Calculated properties

We ran a search for surface states (r²SCAN) on spinel Mg₂SiO₄ and found that its calculated extent of unoccupied surface states into the band gap is 0.33 eV, its calculated extent of occupied surface states into the band gap is 1.86 eV and its calculated energy range of the band gap covered by surface states is 2.19 eV.